[HSE12s] Ba2Au6AgZn (space group C2/m, no. 12), (0 1 0) slab, 6.9 Å thick film: electron work function = 3.81 eV
[DFT (LDA)] MoCoNi2Si5 (space group Imm2), (010) surface, 3.8 Å film: electron work function = 4.71 eV
[DFT-r2SCAN] V4SiSb2 (space group I4/mcm, no. 140), (1 0 1) slab, 4.2 Å thick film: electron work function = 4.51 eV
[PBEsol+SOC] Hf2MnRh (space group P4/mmm, no. 123), (1 1 0) slab, 4.5 Å thick film: electron work function = 3.94 eV